DFT results

| crystal | space group | method | result |
|---|---|---|---|
| BaPt3 | R-3m, no. 166 | DFT (r2SCAN) | average Bader volume of Ba 28.0 Å³; average Bader volume of Pt 23.5 Å³ |
| InCr2Se4 | Fd-3m, no. 227 | DFT (r2SCAN) | average Bader volume of In 22.7 Å³; average Bader volume of Cr 11.4 Å³; average Bader volume of Se 29.4 Å³ |
| Rh2VSi | Cmcm | DFT (r2SCAN) | average Bader volume of Rh 16.5 Å³; average Bader volume of V 9.7 Å³; average Bader volume of Si 10.8 Å³ |
| KUCl4 | C2/c, no. 15 | r2SCAN+U | average Bader volume of K 21.3 Å³; average Bader volume of U 20.1 Å³; average Bader volume of Cl 32.0 Å³ |
| Tl2AcNp3O12 | C2/m | r2SCAN+U | average Bader volume of Tl 32.4 Å³; average Bader volume of Ac 20.6 Å³; average Bader volume of Np 14.1 Å³; average Bader volume of O 15.5 Å³ |
| AgCrF4 | P21/c, no. 14 | r2SCAN+U | average Bader volume of Ag 19.6 Å³; average Bader volume of Cr 7.5 Å³; average Bader volume of F 12.5 Å³ |
| PaHTe2 | R3m, no. 160 | r2SCAN+rVV10 | average Bader volume of Pa 19.9 Å³; average Bader volume of H 6.5 Å³; average Bader volume of Te 37.6 Å³ |
| CaNiAs2 | I4/mmm, no. 139 | DFT (r2SCAN) | average Bader volume of Ca 13.4 Å³; average Bader volume of Ni 13.0 Å³; average Bader volume of As 25.1 Å³ |
| SrZrTeO6 | P-31c, no. 163 | DFT (r2SCAN) | average Bader volume of Sr 17.9 Å³; average Bader volume of Zr 10.3 Å³; average Bader volume of Te 8.5 Å³; average Bader volume of O 16.1 Å³ |
| Hf4Ni3As8 | P-4m2, no. 115 | DFT (r2SCAN) | average Bader volume of Hf 13.5 Å³; average Bader volume of Ni 12.0 Å³; average Bader volume of As 20.1 Å³ |
| Ac2Zn6Si3 | P-62m, no. 189 | DFT (r2SCAN) | average Bader volume of Ac 24.9 Å³; average Bader volume of Zn 16.6 Å³; average Bader volume of Si 22.3 Å³ |
| RbInS2 | C2/c, no. 15 | r2SCAN+rVV10 | average Bader volume of Rb 28.2 Å³; average Bader volume of In 18.8 Å³; average Bader volume of S 35.3 Å³ |
| SrBi2Se4 | R-3m | r2SCAN+rVV10 | average Bader volume of Sr 19.0 Å³; average Bader volume of Bi 24.6 Å³; average Bader volume of Se 34.6 Å³ |
| Hf2Ga3Al3 | Pmmm, no. 47 | DFT (r2SCAN) | average Bader volume of Hf 15.7 Å³; average Bader volume of Ga 19.2 Å³; average Bader volume of Al 14.8 Å³ |
| Y2IrAl8 | P4/mmm, no. 123 | DFT (r2SCAN) | average Bader volume of Y 15.5 Å³; average Bader volume of Ir 41.4 Å³; average Bader volume of Al 16.3 Å³ |
| MgTi2O4 | P21, no. 4 | r2SCAN+U | average Bader volume of Mg 4.7 Å³; average Bader volume of Ti 8.4 Å³; average Bader volume of O 13.8 Å³ |
| KBaBP2O8 | Cc, no. 9 | DFT (r2SCAN) | average Bader volume of K 20.3 Å³; average Bader volume of Ba 25.6 Å³; average Bader volume of B 1.1 Å³; average Bader volume of P 2.9 Å³; average Bader volume of O 16.5 Å³ |
| Li3Pd2Sn | Fddd, no. 70 | DFT (r2SCAN) | average Bader volume of Li 3.6 Å³; average Bader volume of Pd 27.8 Å³; average Bader volume of Sn 25.2 Å³ |
| Fr3CrF7 | Pbam, no. 55 | r2SCAN+U | average Bader volume of Fr 38.7 Å³; average Bader volume of Cr 6.3 Å³; average Bader volume of F 15.6 Å³ |
| NiGeF6 | P-31c | r2SCAN+U | average Bader volume of Ni 8.8 Å³; average Bader volume of Ge 5.4 Å³; average Bader volume of F 12.4 Å³ |
| Na2CaF4 | I41/amd, no. 141 | DFT (r2SCAN) | average Bader volume of Na 7.8 Å³; average Bader volume of Ca 11.5 Å³; average Bader volume of F 15.7 Å³ |
| Ca3LaTe4 | Cmmm, no. 65 | r2SCAN+rVV10 | average Bader volume of Ca 14.8 Å³; average Bader volume of La 24.4 Å³; average Bader volume of Te 47.3 Å³ |
| Ti2RuGa3 | P63/mmc, no. 194 | DFT (r2SCAN) | average Bader volume of Ti 12.0 Å³; average Bader volume of Ru 20.5 Å³; average Bader volume of Ga 15.3 Å³ |
| Ti4AlN2 | Cmcm, no. 63 | DFT (r2SCAN) | average Bader volume of Ti 10.6 Å³; average Bader volume of Al 21.3 Å³; average Bader volume of N 11.9 Å³ |